{"formula": "PbNbF6", "sg": "C2/m", "xc": "r2SCAN", "valence-band hole effective mass at an angle of 5° to a [mₑ]": 7.1, "hole effective mass at 5 degrees from the direction perpendicular to the ab plane [mₑ]": 9.6, "hole effective mass along b [mₑ]": 15}
{"formula": "AgNbO₃", "sg": "R3̄, rhombohedral", "xc": "r2SCAN", "hole effective mass in the ab plane [mₑ]": 4.0, "mh* along c [mₑ]": 2.1}
{"formula": "Rb₂H₂P₂O₆·2H₂O", "sg": "P2₁/c, monoclinic", "xc": "r2SCAN", "hole effective mass along b [mₑ]": 7.0, "mh* along c [mₑ]": 10}
{"formula": "Ba₄GaSbO₈", "sg": "Cmmm, orthorhombic", "xc": "r2SCAN", "a-axis hole mass mh,a [mₑ]": 2.4, "mh* along c [mₑ]": 2.6, "hole effective mass along b [mₑ]": 3.5}
{"formula": "Mg₅Al(OH)₁₃·4H₂O", "sg": "P1, triclinic", "xc": "r²SCAN+rVV10", "a-axis hole mass mh,a [mₑ]": 0.94}
{"formula": "KCd2AlF8", "sg": "P2/m", "xc": "r2SCAN", "hole effective mass mh* at 22° to the [101̄] axis [mₑ]": 1.2, "hole effective mass mh* at 22° to the [101] axis [mₑ]": 9.1}
{"formula": "Ac₂BiH₃", "sg": "C2/m, monoclinic", "xc": "r2SCAN", "valence-band hole effective mass at an angle of 8° to a [mₑ]": 0.57, "hole effective mass along b [mₑ]": 0.82, "hole effective mass at 8 degrees from the direction perpendicular to the ab plane [mₑ]": 0.98}
{"formula": "Rb₂CaBrCl₃", "sg": "Immm, orthorhombic", "xc": "r²SCAN+rVV10", "hole effective mass along b [mₑ]": 2.8, "mh* along c [mₑ]": 7.3, "a-axis hole mass mh,a [mₑ]": 37}
{"formula": "Zn₄As₂Se", "sg": "Cmcm, orthorhombic", "xc": "r2SCAN", "mh* along c [mₑ]": 0.087, "hole effective mass along b [mₑ]": 0.83, "a-axis hole mass mh,a [mₑ]": 1.2}
{"formula": "SrMnF₄", "sg": "I4₁/a, tetragonal", "xc": "r²SCAN+U", "hole effective mass in the ab plane [mₑ]": 22, "mh* along c [mₑ]": 48}
{"formula": "Ag5PS4Br2", "sg": "Amm2", "xc": "r2SCAN", "hole effective mass along b [mₑ]": 0.97, "a-axis hole mass mh,a [mₑ]": 2.1, "mh* along c [mₑ]": 2.4}
{"formula": "AgCuBrCl₂", "sg": "P1̄, triclinic", "xc": "r²SCAN+rVV10", "hole effective mass mh* at 17° to the [011̄] axis [mₑ]": 2.7, "mh* (33° from a*) [mₑ]": 6.2, "hole effective mass mh* at 17° to the [111] axis [mₑ]": 22}
{"formula": "BaCaMgBr₆", "sg": "P3̄1c, trigonal", "xc": "r²SCAN+rVV10", "hole effective mass in the ab plane [mₑ]": 14, "mh* along c [mₑ]": 1.5}
{"formula": "KAu(SO4)2", "sg": "C2/c", "xc": "r2SCAN", "hole effective mass at 3° from the c axis [mₑ]": 2.2, "mh* (3° from a*) [mₑ]": 10, "hole effective mass along b [mₑ]": 35}
{"formula": "Na₂Pb₃Br₈", "sg": "C2/m, monoclinic", "xc": "r²SCAN+rVV10", "valence-band hole effective mass at an angle of 20° to a [mₑ]": 1.6, "hole effective mass at 20 degrees from the direction perpendicular to the ab plane [mₑ]": 4.5, "hole effective mass along b [mₑ]": 6.5}
{"formula": "K3Ni2AsO6", "sg": "C2/m", "xc": "r²SCAN+U", "mh* (7° from a*) [mₑ]": 8.9, "hole effective mass along b [mₑ]": 10, "hole effective mass at 7° from the c axis [mₑ]": 25}
{"formula": "ordered Hg₀.₅Zn₀.₅Se", "sg": "Cm, monoclinic", "xc": "r²SCAN+rVV10", "hole effective mass along b [mₑ]": 0.20, "hole effective mass at 23 degrees from the direction perpendicular to the ab plane [mₑ]": 0.76, "hole effective mass mh* at 3° to the [101̄] axis [mₑ]": 2.3}
{"formula": "Na₂WMoO₆", "sg": "P2₁/c, monoclinic", "xc": "r²SCAN+U", "hole effective mass at 3 degrees from the direction perpendicular to the ab plane [mₑ]": 1.7, "valence-band hole effective mass at an angle of 3° to a [mₑ]": 3.1, "hole effective mass along b [mₑ]": 3.3}
{"formula": "MnFe2(PO4)2·2H2O", "sg": "P-1", "xc": "r²SCAN+U", "valence-band hole effective mass at an angle of 8° to a [mₑ]": 23}
{"formula": "CmBr₂Cl", "sg": "Pm, monoclinic", "xc": "r²SCAN+rVV10", "mh* (20° from a*) [mₑ]": 1.9, "hole effective mass along b [mₑ]": 2.4, "hole effective mass at 20° from the c axis [mₑ]": 11}
{"formula": "Rb₂CePd₃S₆", "sg": "Fmmm, orthorhombic", "xc": "r²SCAN+rVV10", "a-axis hole mass mh,a [mₑ]": 2.0, "mh* along c [mₑ]": 3.2}
{"formula": "LiIn₂S₃Br", "sg": "R3̄m, rhombohedral", "xc": "r2SCAN", "hole effective mass in the ab plane [mₑ]": 3.1, "mh* along c [mₑ]": 1.3}
{"formula": "ordered Mg₀.₅Cd₀.₅O", "sg": "R3̄m, rhombohedral", "xc": "r2SCAN", "hole effective mass in the ab plane [mₑ]": 2.1, "mh* along c [mₑ]": 0.78}
{"formula": "C10H7F2MnO2", "sg": "P-1", "xc": "r²SCAN+rVV10", "hole effective mass mh* at 9° to the [011] axis [mₑ]": 13}
{"formula": "K₄PaPu₃O₁₂", "sg": "I4/mmm, tetragonal", "xc": "r2SCAN", "hole effective mass in the ab plane [mₑ]": 39}
{"formula": "ScCrBr₆", "sg": "P3̄1c, trigonal", "xc": "r²SCAN+U+rVV10", "hole effective mass in the ab plane [mₑ]": 7.4, "mh* along c [mₑ]": 6.8}
{"formula": "Zr₃Pt₄Sb₄", "sg": "I4̄2m, tetragonal", "xc": "r2SCAN", "hole effective mass in the ab plane [mₑ]": 0.38, "mh* along c [mₑ]": 8.4}
{"formula": "MnPaPu2O8", "sg": "P-1", "xc": "r2SCAN", "hole effective mass mh* at 15° to the [011̄] axis [mₑ]": 2.5, "hole effective mass mh* at 17° to the [011] axis [mₑ]": 5.1, "valence-band hole effective mass at an angle of 5° to a [mₑ]": 8.7}
{"formula": "MnSb2O6", "sg": "P321", "xc": "r²SCAN+U", "hole effective mass in the ab plane [mₑ]": 6.6, "mh* along c [mₑ]": 30}
{"formula": "C₈H₅NiS₅", "sg": "P2₁, monoclinic", "xc": "r²SCAN+rVV10", "hole effective mass at 11 degrees from the direction perpendicular to the ab plane [mₑ]": 3.3, "hole effective mass along b [mₑ]": 14, "valence-band hole effective mass at an angle of 11° to a [mₑ]": 31}
{"formula": "Cs₃HSe₂O₈ phase III", "xc": "r2SCAN", "hole effective mass at 7° from the c axis [mₑ]": 6.4, "hole effective mass along b [mₑ]": 17, "mh* (7° from a*) [mₑ]": 33}
{"formula": "RbLuP₂O₇", "sg": "P2₁/c, monoclinic", "xc": "r2SCAN", "hole effective mass mh* at 11° to the [101] axis [mₑ]": 10, "hole effective mass along b [mₑ]": 12, "hole effective mass mh* at 18° to the [101̄] axis [mₑ]": 34}